Simulation summary

* Mo5Ru8Co (space group Cm), Pb substituting for Mo (next to 8 Mo and 4 Ru), 1 in 15: r²SCAN electronic DOS in a window of about ±0.4 eV centered on the Fermi energy 0.930 states/eV per atom
* titanium cobalt germanide TiCoGe (space group P31m): DFT-LDA electronic DOS in a window of about ±0.4 eV centered on the Fermi energy 0.865 states/eV per atom, largest atomic spin magnetic moment 0.002 μB, spin polarization near the Fermi level 0.72 %
* intermetallic La2Au3ZnGa4 (space group P-4m2), Ge(Ga) defect (site 1 of 3), 1-in-16 replacement: r²SCAN+SOC electronic DOS in a window of about ±0.4 eV centered on the Fermi energy 0.413 states/eV per atom
* intermetallic CaSc2Pt3 (space group P4/mmm), Co(Pt) defect (14-fold site), 1-in-12 replacement: r²SCAN electronic DOS in a window of about ±0.4 eV centered on the Fermi energy 0.506 states/eV per atom